First-principles data

With r2SCAN meta-GGA, we obtain for amorphous Hf55Al45 oxide (remark: a learned potential made the glass) a static dielectric constant of 15.2.
With r2SCAN with HSE06's shift, we obtain for Al₃₃.₄Hf₁₀O₂₉.₄N₂₇.₂ glass (remark: a learned potential made the glass) a calculated Tauc gap energy E_T of 3.93 eV and a real part of the refractive index at 633 nm of 2.055.
Calculations on silicon hafnium zirconium tantalum oxide glass (Hf/(Si+Hf+Zr+Ta) = 0.19, Zr/(Si+Hf+Zr+Ta) = 0.18, Ta/(Si+Hf+Zr+Ta) = 0.13) with r2SCAN+rVV10 (remark: a learned potential made the glass) yield a density of 4.790 g/cm3, a modulus of elasticity of 85.4 GPa, a mean cation coordination number of 4.94, an average nearest-neighbor bond length of 1.892 Å and an energy of formation ΔE_f of -3.21 eV per atom.
Calculations on aluminum silicon boron oxide glass (Al₀.₅₅Si₀.₄B₀.₀₅O₁.₇) with r2SCAN+rVV10 (remark: a learned potential made the glass) yield a density of 2.663 g/cm3, a modulus of elasticity of 96.5 GPa, a mean cation coordination number of 4.19, an average nearest-neighbor bond length of 1.718 Å and an energy of formation ΔE_f of -3.04 eV per atom.
Calculations on Si₂₅.₆Mg₇Ta₄.₄O₅₀.₄N₁₂.₆ glass with r2SCAN meta-GGA (remark: a learned potential made the glass) yield a per-atom formation energy of -2.481 eV per atom.
With r2SCAN+rVV10, we obtain for hafnium aluminum titanium oxide glass (Hf₀.₄₃Al₀.₃₃Ti₀.₂₄O₁.₈₃₅) (remark: a learned potential made the glass) a density of 6.344 g/cm3, a modulus of elasticity of 144 GPa, a mean cation coordination number of 5.62, an average nearest-neighbor bond length of 1.980 Å and an energy of formation ΔE_f of -3.45 eV per atom.
Calculations on lanthanum hafnium oxide glass (La₀.₆Hf₀.₄O₁.₇) with r2SCAN meta-GGA (remark: a learned potential made the glass) yield a static dielectric constant of 23.0.
Calculations on (Hf₀.₉₁Ti₀.₀₉)O₂ glass with r2SCAN with HSE06's shift (remark: a learned potential made the glass) yield a calculated Tauc gap energy E_T of 4.53 eV and a real part of the refractive index at 633 nm of 2.093.
Calculations on amorphous Zn51Ga49 oxide with r2SCAN with HSE06's shift (remark: a learned potential made the glass) yield a real part of the refractive index at 633 nm of 1.944.
Calculations on hafnium zirconium yttrium oxide glass (Hf₀.₄₄Zr₀.₃₈Y₀.₁₈O₁.₉₁) with r2SCAN with HSE06's shift (remark: a learned potential made the glass) yield a calculated Tauc gap energy E_T of 5.20 eV and a real part of the refractive index at 633 nm of 2.115.
With r2SCAN meta-GGA, we obtain for amorphous Fe72B14Ni14 (remark: a learned potential made the glass) a density of 7.582 g/cm3, a mean coordination number of 12.4, an average nearest-neighbor bond length of 2.503 Å and an energy of formation ΔE_f of 0.0490 eV per atom.
With r2SCAN meta-GGA, we obtain for tantalum silicon lanthanum oxide glass (Ta₀.₆₃Si₀.₂₄La₀.₁₃O₂.₂₅) (remark: a learned potential made the glass) a static dielectric constant of 14.8.
Calculations on amorphous Ti56Nb44 oxide with r2SCAN meta-GGA (remark: a learned potential made the glass) yield a static dielectric constant of 26.7.
With r2SCAN with HSE06's shift, we obtain for Se-Ge-In glass (22 at.% Ge and 6 at.% In, balance Se) (remark: a learned potential made the glass) a real part of the refractive index at 1550 nm of 2.507.
Calculations on silicon phosphorus zinc lanthanum oxide glass (Si₀.₆₃P₀.₂₁Zn₀.₀₉La₀.₀₇O₁.₉₈) with r2SCAN+rVV10 (remark: a learned potential made the glass) yield a density of 2.786 g/cm3, a modulus of elasticity of 58.3 GPa, a mean cation coordination number of 4.17, an average nearest-neighbor bond length of 1.729 Å and an energy of formation ΔE_f of -2.79 eV per atom.
Calculations on Si₂₉.₉Y₄.₉O₆₁.₃N₃.₉ glass with r2SCAN+rVV10 (remark: a learned potential made the glass) yield a density of 2.717 g/cm3, a modulus of elasticity of 77.0 GPa, a mean cation coordination number of 4.28, an average nearest-neighbor bond length of 1.765 Å and an energy of formation ΔE_f of -2.93 eV per atom.
With r2SCAN with HSE06's shift, we obtain for (Ti₀.₅₃Si₀.₃₈Hf₀.₀₉)O₂ glass (remark: a learned potential made the glass) a calculated Tauc gap energy E_T of 4.31 eV and a real part of the refractive index at 633 nm of 1.946.
With r2SCAN with HSE06's shift, we obtain for Al₂₂.₆Si₁₁.₇Zr₆.₁O₃₉.₉N₁₉.₇ glass (remark: a learned potential made the glass) a calculated Tauc gap energy E_T of 3.96 eV and a real part of the refractive index at 633 nm of 1.887.
Calculations on Se-Si-As glass (25 at.% Si and 5 at.% As, balance Se) with r2SCAN with HSE06's shift (remark: a learned potential made the glass) yield a real part of the refractive index at 1550 nm of 2.170.
With r2SCAN meta-GGA, we obtain for Y-Nb-O glass (cation ratio Y:Nb = 94:6) (remark: a learned potential made the glass) a static dielectric constant of 18.6.
With r2SCAN meta-GGA, we obtain for amorphous Zn78In22 oxide (remark: a learned potential made the glass) a static dielectric constant of 12.6.
With r2SCAN meta-GGA, we obtain for amorphous Co52Fe33Y15 (remark: a learned potential made the glass) a density of 7.314 g/cm3, a mean coordination number of 12.3, an average nearest-neighbor bond length of 2.697 Å and an energy of formation ΔE_f of 0.0362 eV per atom.
Calculations on hafnium lanthanum zirconium oxide glass (Hf₀.₅₃La₀.₃₈Zr₀.₀₉O₁.₈₁) with r2SCAN meta-GGA (remark: a learned potential made the glass) yield a static dielectric constant of 21.7.
With r2SCAN+rVV10, we obtain for amorphous Hf67W33 oxide (remark: a learned potential made the glass) a density of 7.702 g/cm3, a modulus of elasticity of 87.2 GPa, a mean cation coordination number of 5.85, an average nearest-neighbor bond length of 2.023 Å and an energy of formation ΔE_f of -3.11 eV per atom.